Computed values

r²SCAN+rVV10 run on monoclinic C6H8Cl2CuN2 (C2/m), (100) face, outermost layer H2Cl, subsurface 2 H, from the bulk band edges finished: ionization energy = 6.30 eV
HSE run on orthorhombic Ag3VSe2S2 (Cmm2), (201) face, outermost layer 2 S, subsurface V, from the bulk band edges finished: ionization energy = 6.04 eV